r²SCAN run on Au1 Cl3 Cs1 Cu1 (Ama2, orthorhombic) finished: energy of formation = -1.02 eV per atom
GGA-PBE run on Au1 Cu2 Ni1 Sn2 (I4mm, tetragonal) finished: energy of formation = -0.08 eV per atom